Simulation summary

Formula & Space group & Functional & Remark & E_f [eV atom⁻¹] \\
\hline
trigonal PtHfSe2Te2 & P-3m1 & vdW-DF-cx & doubtful: it includes the strain energy of another functional's geometry & -0.56 \\
rhombohedral GaTiBr6 & R-3 & SevenNet-l3i5 (machine-learned potential) & - & -1.03 \\
trigonal Pt4S6SeTe & P3m1 & rev-vdW-DF2 & - & -0.42 \\
ThSnTe3 & P21/m & PBEsol & - & -0.82 \\